Simulation summary

TaNiSi (No. 216), -2% biaxial strain in the (001) plane
functional: DFT-r2SCAN
ab-plane ρ × λ: 9.073 10⁻¹⁶ Ω m²
ρλ along the c-axis: 10.38 10⁻¹⁶ Ω m²
strain energy: 11.66 meV per atom
average in-plane normal stress (+ tensile, − compressive): -6.423 GPa

V$_{2}$CuC (No. 160)
functional: DFT-r2SCAN
ab-plane ρ × λ: 8.262 10⁻¹⁶ Ω m²
ρλ along the c-axis: 9.309 10⁻¹⁶ Ω m²

ZrNbCN (P4/mmm)
functional: DFT-PBEsol
ab-plane ρ × λ: 7.708 10⁻¹⁶ Ω m²
ρλ along the c-axis: 7.172 10⁻¹⁶ Ω m²

RuCuAl (No. 107)
functional: r2SCAN+rVV10
ab-plane ρ × λ: 6.379 10⁻¹⁶ Ω m²
ρλ along the c-axis: 13.26 10⁻¹⁶ Ω m²

Y$_{2}$IrAgC (No. 123)
functional: DFT-PBEsol
ab-plane ρ × λ: 20.66 10⁻¹⁶ Ω m²
ρλ along the c-axis: 16.83 10⁻¹⁶ Ω m²
Hill-averaged Poisson ratio: 0.285
longitudinal sound velocity v$_{l}$ (polycrystalline): 4.928 km/s
transverse acoustic velocity v$_{T}$ in polycrystalline form: 2.703 km/s
elastic Debye temperature θ$_{D}$: 337.3 K

ZrPd$_{3}$ (No. 139), on the lattice of TaPd3
functional: DFT-PBEsol
ab-plane ρ × λ: 14.49 10⁻¹⁶ Ω m²
ρλ along the c-axis: 16.84 10⁻¹⁶ Ω m²

Mo (Im-3m), -3% uniaxial strain along [001]
functional: LAK
ab-plane ρ × λ: 6.769 10⁻¹⁶ Ω m²
ρλ along the c-axis: 6.561 10⁻¹⁶ Ω m²
strain energy: 19.90 meV per atom
longitudinal stress in uniaxial tension (+) or compression (−): -12.43 GPa

Ta$_{2}$SiC (No. 166), on the lattice of Ta2GaC
functional: DFT-PBEsol
ab-plane ρ × λ: 7.814 10⁻¹⁶ Ω m²
ρλ along the c-axis: 7.090 10⁻¹⁶ Ω m²

MgScAuPt (No. 99), on the lattice of MgScIrPt
functional: DFT-r2SCAN
ab-plane ρ × λ: 9.765 10⁻¹⁶ Ω m²
ρλ along the c-axis: 7.805 10⁻¹⁶ Ω m²

WCu$_{2}$Al (No. 99)
functional: DFT-r2SCAN
ab-plane ρ × λ: 10.83 10⁻¹⁶ Ω m²
ρλ along the c-axis: 16.90 10⁻¹⁶ Ω m²

Ti$_{2}$V$_{2}$Pt (No. 139)
functional: DFT-PBEsol
ab-plane ρ × λ: 7.551 10⁻¹⁶ Ω m²
ρλ along the c-axis: 17.05 10⁻¹⁶ Ω m²
Hill-averaged Poisson ratio: 0.352
longitudinal sound velocity v$_{l}$ (polycrystalline): 5.428 km/s
transverse acoustic velocity v$_{T}$ in polycrystalline form: 2.597 km/s
elastic Debye temperature θ$_{D}$: 357.1 K

Si2Al (P4/mmm)
functional: DFT-r2SCAN
ab-plane ρ × λ: 5.863 10⁻¹⁶ Ω m²
ρλ along the c-axis: 5.932 10⁻¹⁶ Ω m²